Computed values

r2SCAN run on Ti5Si3 (space group P63/mcm), chlorine interstitial defect (Cl_i), most stable position, Cl coordination: 6 Ti finished: QTAIM atomic charge q(Cl) = -1.09 e, Bader atomic volume of chlorine = 16.7 Å³
r2SCAN on r2SCAN+rVV10 geometries run on Si3N4(0001) (β phase, NH2: 6.0 nm⁻², NH: 6.0 nm⁻²), Cl atom (in a molecule with no bond to the surface; bonded to Cl; accepting an H bond from N) of intact adsorbed Cl2, coverage 0.67 × 10¹⁴ cm⁻² (remark: less sure, as electrons probably drifted into a level that the hole pulls down; a charge-transfer final state, so the main line may lie higher) finished: q_Bader(Cl) with the core hole (hole charge included) = 0.28 e, Bader electron gain ΔN of the adsorbate in response to core ionization (overestimates the transferred charge) = 0.55